First-principles data

1. bare W(110), surface W atom (bonded to 10 W, and to 2 C of the adsorbate; level with the adsorbate-free surface's top heavy atom) beside the adsorbed product of the step W(CO)5* → W(CO)4* + CO* (earlier: W(CO)6 dissociates at its bond to CO), coverage 0.88 per nm²: r2SCAN ΔSCF on r2SCAN+rVV10 geometries (remark: its lab check passed, but had no case like this; the product may have lower forms) core-level W 4f7/2 binding energy (from the Fermi level, calibrated to one measured line) 31.06 eV, core-level W 4f7/2 binding-energy shift (relative to the substrate's own line) -0.33 eV, initial-state part of the W 4f7/2 shift (relative to the substrate's own line) -0.26 eV, final-state (screening) part of the W 4f7/2 shift (relative to the substrate's own line) -0.07 eV
2. W(110)/amorphous SiO2/W(110) with an excess of 1.8 O atoms nm⁻², W atom (bonded to 2 O at 2.10 to 2.18 Å and 8 W at 2.66 to 3.21 Å; bonded to the added O; in the electrode's outer plane) at interstitial O (1.2 Å outside the electrode's outer plane) in a stack: r2SCAN ΔSCF (remark: atoms' shifts narrowly missed their lab check; one small model of the interface; the stack has a lower, rebuilt form) core-level W 4f7/2 binding energy (from the Fermi level, calibrated to one measured line) 31.45 eV, core-level W 4f binding-energy shift (relative to the mean line inside the electrode without the defect) 0.34 eV